formula & case & theory & remark & molecular E_ads, negative for exothermic adsorption [eV] \\
\hline
methylated amorphous SiO2 (a model of SiOCH), with 2.8 Si-CH3 and 1.4 OH per nm² & H2O adsorbed on a full inhibitor layer of acetic acid (bound by AcOH + OH* → C2H3O2* + H2O; 0.7 per nm²), 1.45 nm² cell & rev-vdW-DF2//r2SCAN+rVV10 & r2SCAN+rVV10 missed its lab check on layers' densities and losses; one patch of a glass that a learned potential made; the slab may have a lower form & -0.48 \\
bare (110) face of tungsten & tetrakis(dimethylamido)hafnium adsorbed on a full inhibitor layer of butylphosphonic acid (bound by BuPO3H2 → PC4H10O3* + ½ H2; 5.4 per nm²), 1.48 nm² supercell & optB88-vdW//r2SCAN+rVV10 & not checked against measurements & -0.97 \\
amorphous Al2O3 with 7.2 OH per nm² & tricarbonyl(trimethylenemethane)ruthenium adsorbed on a full inhibitor layer of acetic acid (bound by AcOH + OH* → C2H3O2* + H2O; 5.4 per nm²), less one molecule per cell,, 1.11 nm² cell & r2SCAN+rVV10 & not checked against measurements; one patch of a glass that a learned potential made; the reference layer relaxed to a lower form; the slab has a lower form & -0.57 \\
non-crystalline Si3N4 with 4.3 surface NH2 and 4.3 surface NH per square nanometer & bis(acetylacetonato)dioxomolybdenum adsorbed, 2.33 nm² supercell & rev-vdW-DF2//r2SCAN+rVV10 & not checked against measurements; one patch of a glass that a learned potential made; the slab has a lower form & -1.01 \\
bare (0001) face of ruthenium & RuO4 adsorbed on a full inhibitor layer of 1,2,4-triazole (bound by triazole → C2H3N3*; 3.8 per nm²), less one molecule per cell,, 1.57 nm² supercell & optB88-vdW//r2SCAN+rVV10 & not checked against measurements & -3.64 \\
bare TiN(100) & hexanethiol adsorbed, 1.16 nm² cell & RPBE//r2SCAN+rVV10 & not checked against measurements; crowded by its periodic images & 0.32 \\